Compound; Symmetry; Method; Volume per atom [A^3/atom]
CuBiTe2; R-3m, no. 166; DFT-HSE06; 27
RuNa2ONBr5; Pmn2_1, no. 31; r2SCAN+rVV10; 26
CdZr2Te; Fm-3m, no. 225; r2SCAN+rVV10; 22
BaCs3F5; R3m, no. 160; DFT-r2SCAN; 25
La4Pt3; I-43d; DFT-PBEsol; 26
Au4BaCs; P6/mmm, no. 191; DFT-r2SCAN; 31
NdSbO4; P2_1/c, no. 14; DFT-r2SCAN; 13
Li2ZnGa; F-43m; DFT-PBEsol; 14